Computed values

Compound & Case & Functional & Remark & Harmonic O–H stretch wavenumber [cm^-1] & O-H bond length [Å] & Bader charge on H [e] \\
\hline
low-density a-InGaZnO$_{4}$ (5.53 g/cm³) with interstitial H & charge -1, hydroxyl configuration, O coordinated to Ga at 1.94 Å and Zn at 1.98 Å, second-nearest O to H at 1.62 Å & r2SCAN & a learned potential made the glass; this method's wavenumbers just missed their lab check & 3016 & 1.000 & 0.61 \\